Simulation summary

[r2SCAN+rVV10] clean (0001) surface of ruthenium, surface Ru atom (bonded to 9 Ru, and to C and W of the adsorbate; level with the adsorbate-free surface's top heavy atom) beside intact adsorbed W(CO)6, surface coverage 0.99 nm⁻² (remark: at best metastable, as a reacted form is lower): shortest bond length Ru-Ru = 2.59 Å, longest bond length Ru-Ru = 2.78 Å, bond length Ru-C (to the adsorbate) = 1.99 Å, bond length Ru-W (to the adsorbate) = 2.71 Å